First-principles data

crystal; case; theory; remark; result
one H2O molecule on free-standing monolayer h-BN with a ten-atom hole (two fused rings) whose 8 rim atoms each carry one H; the relaxed defect's two sides differ, and one is called the upper; rev-vdW-DF2 on r2SCAN+rVV10 geometries; "r2SCAN+rVV10 missed its lab check on the few such cases measured; the molecule can also react with the sheet; partly strain, at r2SCAN+rVV10's lattice constant; only a gas that has settled in a well meets a barrier"; ETS − E_sheet − E_gas for permeation -0.239 eV
one H2O molecule on free-standing graphene with a divacancy; -; RPBE-D3(0) on r2SCAN+rVV10 geometries; "r2SCAN+rVV10 missed its lab check on the few such cases measured; bonds of the sheet break open; one such state, which may not be the lowest"; energy relative to the free gas (dissociated and chemisorbed) -3.74 eV
one He atom on free-standing graphene with a Stone-Wales defect; -; rev-vdW-DF2 on r2SCAN+rVV10 geometries; "r2SCAN+rVV10 missed its lab check on the few such cases measured; partly strain, at r2SCAN+rVV10's lattice constant"; "ETS − E_sheet − E_gas for permeation 5.34 eV; energy difference between the permeation transition state and the physisorbed state 5.36 eV"